DFT (r2SCAN) run on Rb2LiVO4 (space group #36), evaluated at temperature T = 300 K finished: intragranular κ_lat along the a axis (grain size 100 nm) = 1.2 W/(m·K), κL ∥ b (within one 100 nm grain) = 0.65 W/(m·K)
r2SCAN+rVV10 run on SrAuVTe3 (space group #11) finished: magnitude of the Au quadrupole coupling constant = 118 MHz, max. NQR freq. (Au) = 62.8 MHz
hybrid DFT (HSE06) run on Sr2Sn (space group Pnma), N on Sn's site finished: (+/0) defect level above the top of the valence band = 0.34 eV, (+/0) defect level below the bottom of the conduction band = 0.25 eV
r2SCAN+rVV10 run on ZrWMoO8 (space group P3m1) finished: first-order pressure coefficient of the electronic gap = -35.6 meV/GPa, calculated dE_g/d ln V = 0.13 eV, calculated hydrostatic deformation potential of the lowest direct gap (dE/d ln V) = 0.13 eV, bulk modulus of elasticity = 3.6 GPa
r2SCAN+rVV10 run on Sr6IrZn (space group #12) finished: electric field gradient Vzz at Ir = 1.59 ×10²¹ V/m², asymmetry parameter η of the Ir EFG tensor = 0.64, magnitude of the Ir quadrupole coupling constant = 31.4 MHz, max. NQR freq. (Ir) = 16.7 MHz
r2SCAN+rVV10 run on HgOsO4 (space group C2/c) finished: electric field gradient Vzz at Hg = -37.2 ×10²¹ V/m², asymmetry parameter η of the Hg EFG tensor = 0.14, magnitude of the Hg quadrupole coupling constant = 348 MHz, max. NQR freq. (Hg) = 175 MHz, electric field gradient Vzz at Os = 5.54 ×10²¹ V/m², asymmetry parameter η of the Os EFG tensor = 0.76
r2SCAN+rVV10 with HSE06 band edges run on C2/c Bi2Ti4O11(100) on I-42d SiO2(100) finished: band offset VBM(film) − VBM(substrate) = 3.09 eV, band offset CBM(film) − CBM(substrate) = -1.20 eV
r2SCAN+rVV10 with HSE06 band edges run on SnPO3F (space group P21/c), S on F's site, in the growth that favours it most finished: formation energy (charge 0, Fermi level at VBM) = 1.35 eV